Computed values

non-crystalline Si17.1Sr10Zr7.4Al2.6O62.9 was studied in DFT (r2SCAN) (remark: a learned potential made the glass), where its static dielectric constant ε0 equals 9.15.

Within DFT (r2SCAN), non-crystalline Hf20.5La15.4O64.1 (remark: a learned potential made the glass) is found to have a static dielectric constant ε0 of 23.6.

amorphous Sn64Zn24Al12 oxide was studied in DFT (r2SCAN) (remark: a learned potential made the glass), where its static dielectric constant ε0 equals 12.7.

amorphous Zn74Hf20Sn6 oxide was studied in DFT (r2SCAN) (remark: a learned potential made the glass), where its static dielectric constant ε0 equals 14.7.

Within DFT (r2SCAN), non-crystalline AsSbTe (atomic ratio As:Sb:Te = 20:34:46) (remark: a learned potential made the glass) is found to have a static dielectric constant ε0 of 37.5.

Within DFT (r2SCAN), non-crystalline GeSbTeSe (atomic ratio Ge:Sb:Te:Se = 12:19:28:41) (remark: a learned potential made the glass) is found to have a static dielectric constant ε0 of 20.4.

Within DFT (r2SCAN), non-crystalline AsSe (atomic ratio As:Se = 24:76) (remark: a learned potential made the glass) is found to have a static dielectric constant ε0 of 9.12.

non-crystalline Al16.1Si12.7B8.6O62.5 was studied in DFT (r2SCAN) (remark: a learned potential made the glass), where its static dielectric constant ε0 equals 5.16.